crystal, symmetry, system, functional, remark, result
"bare, unpassivated (-111) surface of the monoclinic polymorph of ZrO2", -, "surface O atom (bonded to 2 Zr, and to O of the adsorbate; 0.1 Å above the adsorbate-free surface's top heavy atom) beside intact adsorbed O3, θ = 0.75 nm⁻²", PBEsol ΔSCF on r²SCAN+rVV10 geometries, "its lab check passed, but had no case like this; less sure, as electrons probably drifted into a level that the hole pulls down", "EB(O 1s) (adsorbate-free surface E_vac = 0, calibrated to one experimental line) 537.30 eV; EB(O 1s) − EB(substrate O 1s) 1.96 eV"
amorphous InGaZnO_x (In/Ga/Zn molar ratio 10/1/1), -, "O atom (bonded to 2 In and 1 Ga at 1.85 to 2.20 Å), quenched, defect-free, sample ID 7", r²SCAN with semicore states, such values missed their lab check; a learned potential made the glass, oxygen-17 quadrupolar coupling C_Q 5.26 MHz
"bare Au(100) following fluorine adsorption, 0.7 × 10¹⁴ cm⁻² F added", -, "removal of one surface atom as AuF(g), surface area of 1.34 nm² per cell", rev-vdW-DF2//r²SCAN+rVV10, not checked against measurements; an upper bound, "minimum removal energy over the sites sampled, any ligands coming from the surface 3.60 eV"
non-crystalline Ga-Zn oxide of metal composition Ga:Zn = 2:1, -, "Ga atom (neighbours O at 1.81, 1.81, 1.82 and 2.00 Å; nearest metal Ga at 2.76 Å; 2.07 Å from the defect) at an O vacancy (charge +2; the missing O was bonded to 2 Ga and 1 Zn; nearest metals Ga at 2.1 Å, Zn at 2.1 Å, Ga at 2.5 Å, Zn at 2.8 Å and Ga at 3.1 Å)", r²SCAN, "not checked against measurements; a learned potential made the glass; includes a lasting rearrangement of the glass; without the cell's charged background, about 0.2 eV higher per unit of positive charge; with the core hole its sign may differ", "Ga 1s XPS binding energy shift (initial-state approximation) referenced to the mean of all Ga sites in the defect-free film 0.41 eV; Ga 1s binding energy shift in the initial-state approximation, relative to the same atom without the defect 0.59 eV"
R3m-phase InGaZnO4 doped on the In site at Y/(Y + In) = 11.1 at.% (1.4×10²¹ Y atoms/cm³), -, "Ga and Zn ordered into distinct layers, neutral dopants in a periodic supercell, r2SCAN lattice constants of the pristine crystal", r²SCAN, not checked against measurements, mean Δa/a0 (free cell) 0.189 %; lattice strain parallel to c on releasing the cell constraint -0.228 %; fractional change in lattice spacing normal to c if the supercell were relaxed 0.397 %; doping-induced linear strain coefficient β (ε = βN) 1.39 Å3; computed change in Eg due only to the lattice strain from the dopants -0.011 eV
"HfO2:(Y,H) in the polar Pca2₁ phase, 3.12% cation-site Y and 1.56% anion-site H", -, "relaxed lattice parameters and positions (zero stress), one Hf31YO63H SQS, no configurational averaging", LDA, not checked against measurements, bulk modulus (Voigt–Reuss–Hill average) 235 GPa; Hill-averaged shear modulus 117 GPa
"monolayer of AlInTe3 adopting the α-In2Se3 structure, layer sequence Te–In–Te–Al–Te from top to bottom", -, "polar phase with the 4-coordinated metal on the bottom, coherent switching at fixed cell from the state with the 4-fold metal below and 6-fold above, s: path length over all atoms", r²SCAN+rVV10, not checked against measurements, "electrostatic potential difference Δφ at reaction coordinate s = 2.99 Å, vacuum above minus below 0.08 V; electrostatic potential difference Δφ at reaction coordinate s = 3.5 Å, vacuum above minus below 0.28 V; electrostatic potential difference Δφ at reaction coordinate s = 3.89 Å, vacuum above minus below 0.42 V; electrostatic potential difference Δφ at reaction coordinate s = 4.42 Å, vacuum above minus below 0.65 V; electrostatic potential difference Δφ at reaction coordinate s = 4.65 Å, vacuum above minus below 0.90 V; electrostatic potential difference Δφ at reaction coordinate s = 4.9 Å, vacuum above minus below 1.11 V"
reaction TaCp2N* → TaCp2* + N* on N-terminated ε-TaN(10-11), -, -, harmonic transition-state theory on r²SCAN+rVV10//rev-vdW-DF2, "the same calculation in rev-vdW-DF2 missed its lab check on barriers; the saddle has no imaginary mode on a rigid slab; the barrier may be far too high, as the path may not begin at the reactant's lowest pose", "log10(k_rev/s⁻¹) at 300 °C, per site at unit coverages 0.6"
"dimerized Si(100) (2×1) with a monolayer of H, one on each dimer atom", -, "C atom (in C13H17HfO; bonded to 3 H and C; 6.1 Å above the adsorbate-free surface's top heavy atom) of the adsorbed product of the step Si-H* + Hf(MeCp)2Me(OMe) → Si-Hf(MeCp)2(OMe)* + CH4, θ = 0.85 nm⁻²", HSE06 ΔSCF on r²SCAN+rVV10 geometries, not checked against measurements; the product may have lower forms, core-level C 1s binding-energy shift (relative to C bonded to 3 H and C in gaseous Hf(MeCp)2Me(OMe)) 0.22 eV
α-cristobalite SiO2(101) with 4.9 single silanols per nm², -, "reaction O-H* + TiCp(NMe2)3 → O-Ti(C5H5)(NMe2)2* + HNMe2 (first ligand exchange), 1.63 nm² cell", r²SCAN+rVV10, the saddle covers only a later part of the step, change in the slab's outward dipole per supercell on going from the initial surface to the saddle point 0.86 e Å; Hirshfeld charge on the reacting O atom in the transition state -0.40 e; Hirshfeld charge on the reacting H atom in the transition state 0.07 e; Hirshfeld charge on the reacting Ti atom in the transition state 0.85 e; Hirshfeld charge on the reacting N atom in the transition state -0.15 e
"3C-SiC(001)-2×1, otherwise covered with H", -, "reaction N2(g) → N2* (addition to dangling bonds; one N atom bonds to each site) at the two atoms of one dimer (bare Si and bare Si), A = 1.52 nm² per surface cell", HSE06-D3(BJ)//r²SCAN+rVV10, not checked against measurements; one of the step's bonds has already formed, reactant adsorption energy (negative if bound) -0.23 eV
"one cadmium atom on an unsupported, defect-free monolayer of 1T-PtS2", -, -, HSE06+rVV10 on r²SCAN+rVV10 geometries, "the same calculation in r2SCAN+rVV10 missed its lab check; may not be converged; the highest hop lies on one face, not in the crossing", penetration transition-state energy vs. free atom 3.10 eV
GaP, -, "sulfur atom occupying a phosphorus lattice site adjacent to an oxygen atom occupying a phosphorus lattice site, charge +1, spin 1/2, about Cs symmetry, nucleus: Ga with 4 P at 2.35 to 2.36 Å, 3.93 Å from the atom with the most spin, mean of 2 alike", HSE06, this charge is never the stable one; the isotropic part lacks core polarization, ⁶⁹Ga isotropic hyperfine coupling 82.3 MHz; axial hyperfine coupling constant b of ⁶⁹Ga (with A∥ = a + 2b) 5.55 MHz
pre-reactive complex for the protonolysis reaction Ta(CH3)3Cl2 + N2H4 → Ta(NH2NH)(CH3)2Cl2 + CH4 in the gas phase, -, singlet state, ωB97X-D3(BJ), -, H-C bond distance (bond that forms during the reaction) 3.33 Å; Mayer bond order (MBO) of the H–C bond created during the reaction 0.00
pristine α-Al2O3(1-102), -, "C atom (bonded to H and 2 C; one of 5 alike) of intact adsorbed aniline, θ = 0.82 nm⁻²", r²SCAN on r²SCAN+rVV10 geometries, -, "Bader charge on C in the ground state -0.09 e; Bader charge on core-ionised C, counting the hole's positive charge -1.33 e; extra electrons in the adsorbate's Bader volumes with the core hole relative to the ground state (overestimate of charge transfer) 0.12; spread of initial-state C 1s binding-energy shifts over like sites (maximum minus minimum) 0.19 eV"
Pt/1T-HfS2 monolayer (single adatom), -, -, rev-vdW-DF2, the same calculation in r2SCAN+rVV10 missed its lab check on metal adatoms, adsorption energy relative to the free atom (negative = bound) -4.610 eV
C-type Y2O3, -, "nitrogen atom occupying an oxygen lattice site adjacent to a hafnium atom occupying an yttrium lattice site, charge -1, spin 1/2, on the Y site with 6 O at a mean 2.28 Å, about C1 symmetry, nucleus: N with 1 Hf at 2.03 Å and 3 Y at 2.31 to 2.34 Å, part of the defect, 5.4 Å from the atom with the most spin", HSE06, -, ¹⁴N A-tensor eigenvalue of smallest magnitude 0.12 MHz; ¹⁴N principal hyperfine coupling constant (middle by magnitude) 0.14 MHz; largest-magnitude principal component of the nitrogen-14 hyperfine interaction 0.22 MHz; core-polarization contribution to the ¹⁴N isotropic hyperfine coupling constant 0.02 MHz
oxygen-vacancy–hydrogen complex near the interface of an amorphous ZrO2 film on amorphous Al2O3, -, 0.9 angstroms inside the Al2O3 (amorphous) from interface 1, HISS, one site in one model; includes a wider rearrangement of the stack; a lower structure may be missing; the passivant doesn't stay bonded at the defect; a nearby site is lower; a lower state of another sort isn't counted; its depth differs with its charge; not checked against measurements, "Eb(H) at EF = EV of a-ZrO2 (vs. free H atom, Eb > 0 means bound) 5.51 eV; binding energy Eb referenced to an isolated H atom, positive for a bound state, for the Fermi level at the middle of the amorphous ZrO2 band gap 2.58 eV"
WC, "P-6m2, hexagonal", "WC-type phase, under pure shear stress on (11-20) along [0001]", GGA-PBEsol, -, τ_true at shear strain γ = 21% 42.6 GPa; τ_true at shear strain γ = 24.5% 42.0 GPa; τ_true at shear strain γ = 28% 39.2 GPa
"thermal ALD of Ni2Al3 on Al-terminated Ni2Al3(10-11) from Ni(iPr-amd)2, then AlCl3, then H2", -, "doses: 10 Pa for 2 s then 100 Pa for 10 s then 100 Pa for 10 s, with 5 s purges, iPr-amd: N,N'-diisopropylacetamidinate", a mean-field microkinetic model on r²SCAN+rVV10//rev-vdW-DF2 (worse than guessing on published processes), "this model missed its lab check; the precursor already loosens a ligand as it lands; the model has no sink for the precursor's carbon, so any that stays limits growth; saturation is unsure, as dense layers rebuild the surface; no growth of Ni2Al3, with solid AlN favoured; that may be false, as this functional puts deposition too far uphill", net growth per cycle of aluminum at a deposition temperature of 400 °C 0.00 atoms/nm²; net growth per cycle of nickel at a deposition temperature of 400 °C 0.00 atoms/nm²
reaction Al(iPr-amd)(C2H5)2* → Al(C2H5)2* + iPr-amd* on Al/Cu-terminated η2-CuAl(001) (axes b < c < a), -, "iPr-amd: N,N'-diisopropylacetamidinate", RPBE//rev-vdW-DF2, the top lies below the separated reactants or products, apparent activation energy relative to the gas-phase reactant 1.03 eV
AlN, -, "sulfur atom occupying a nitrogen lattice site adjacent to an oxygen atom occupying a nitrogen lattice site, charge +1, spin 1/2, about C1 symmetry, nucleus: S with 4 Al at 2.21 to 2.28 Å, part of the defect, 2.28 Å from the atom with the most spin", HSE06, this charge is never the stable one; the isotropic part lacks core polarization, ³³S HFC tensor principal component (smallest in magnitude) -0.72 MHz; ³³S A-tensor eigenvalue with the middle absolute value -0.83 MHz; largest-magnitude principal component of A(³³S) -0.86 MHz
"gas-phase ligand substitution of VCl4 with SiH3N(CH3)2, giving V(N(CH3)2)Cl3 and releasing SiH3Cl", -, -, ωB97M-V//ωB97X-D3(BJ), -, Eckart tunnelling correction κ for the highest-energy TS at 100 °C 1; Eckart tunnelling correction κ for the highest-energy TS at 200 °C 1; Eckart tunnelling correction κ for the highest-energy TS at 300 °C 1; Eckart tunnelling correction κ for the highest-energy TS at 400 °C 1
am-Ga2O3, -, "H atom (neighbours Ga at 1.52 Å (which has 4 O); nearest O at 2.39 and 2.53 Å) at an O vacancy with one H 2.5 Å away (charge -1; as H on metal; the missing O was bonded to 3 Ga; the metals nearest to the vacant site are Ga at 1.1 Å, Ga at 1.6 Å, Ga at 2.5 Å, Ga at 3.1 Å and Ga at 3.4 Å)", r²SCAN, "such values missed their lab check, which had only other elements; a learned potential made the glass; metals trap two of the electrons", ²H quadrupolar coupling constant (C_Q) 0.083 MHz; EFG tensor asymmetry 0.04